single Co adatom on a coherently strained Rh bilayer on a substrate of Ru(0001) / DFT (PBEsol) (remark: the added element's arrangement is assumed) / distance to the closest Rh atom at the transition state for the easiest surface hop 2.26 angstrom / perpendicular height at the transition state for the most favourable hop, referenced to the clean surface's highest atom 1.69 angstrom / q_Bader at the saddle point of the easiest hop 0.32 e / adatom spin moment magnitude (Hirshfeld) at the lowest-barrier hopping saddle point 2.15 Bohr magnetons